## Ba2Cu2BiAs in P-6m2, pressure: 1.5 GPa
PBEsol results
V/N: 26.2 Å³/atom

## Cs6OSe2 in P-3m1, pressure: 0.5 GPa
DD-r2SCANH results
threshold energy for strong absorption (10 per micrometer): 4.157 eV
reflectivity at 589 nm: 10.97 %
n at 589 nm: 1.990
imaginary part of the refractive index at 589 nm: 0.000
n at 193 nm: 1.801
imaginary part of the refractive index at 193 nm: 1.045

## RuCo3Ni2 in Amm2
PBEsol results
minimum optical phonon frequency ω_min at the Γ point (imaginary modes negative): 130.1 cm-1

## Cs2NaYbF6 in Fm-3m
HSE06 results
remark: doubtful: two programs disagree under PBEsol; 4f levels left out
theoretical band gap: 9.16 eV